Computed values

KNaTe (space group Pnma)
functional: r2SCAN+rVV10
binding energy of the lowest exciton with the ions' screening: 0.0877 eV
radius of the lowest exciton with the ions' screening: 12.7 Å
phonon energy under which nine tenths of the ions' screening lies: 23 meV
share by which the ions weaken the lowest exciton's binding: 42 %
ratio of the direct exciton's binding energy to the energy of the highest polar phonons: 3.74

In$_2$HgS$_4$ (space group Fd$\bar{3}$m)
functional: r²SCAN
binding energy of the lowest exciton with the ions' screening: 0.0039 eV
radius of the lowest exciton with the ions' screening: 100.3 Å
share by which the ions weaken the lowest exciton's binding: 79 %
phonon energy under which nine tenths of the ions' screening lies: 39 meV

SnK$_2$Se$_3$ (space group P2$_1$/c)
functional: r2SCAN+rVV10
binding energy of the lowest exciton with the ions' screening: 0.1306 eV
radius of the lowest exciton with the ions' screening: 8.7 Å
phonon energy under which nine tenths of the ions' screening lies: 33 meV
share by which the ions weaken the lowest exciton's binding: 37 %
ratio of the direct exciton's binding energy to the energy of the highest polar phonons: 3.98

Tl$_3$RbBr$_4$ (space group Im$\bar{3}$m)
functional: r2SCAN+rVV10
binding energy of the lowest exciton with the ions' screening: 0.0213 eV
radius of the lowest exciton with the ions' screening: 19.5 Å
phonon energy under which nine tenths of the ions' screening lies: 16 meV
share by which the ions weaken the lowest exciton's binding: 75 %
ratio of the direct exciton's binding energy to the energy of the highest polar phonons: 1.37

HgKSbSe$_3$ (space group P2$_1$3)
functional: r2SCAN+rVV10
binding energy of the lowest exciton with the ions' screening: 0.1689 eV
radius of the lowest exciton with the ions' screening: 6.7 Å
phonon energy under which nine tenths of the ions' screening lies: 28 meV
share by which the ions weaken the lowest exciton's binding: 26 %
ratio of the direct exciton's binding energy to the energy of the highest polar phonons: 6.13

Hg3Sb2Se6 (space group I-43m)
functional: r2SCAN+rVV10
binding energy of the lowest exciton with the ions' screening: 0.0463 eV
radius of the lowest exciton with the ions' screening: 13.6 Å
phonon energy under which nine tenths of the ions' screening lies: 26 meV
share by which the ions weaken the lowest exciton's binding: 40 %
ratio of the direct exciton's binding energy to the energy of the highest polar phonons: 1.75